DFT results

Calculations on CsYIn2I2Br4 (P1) with DFT-LDA yield a m$_e$* of 0.47 m₀.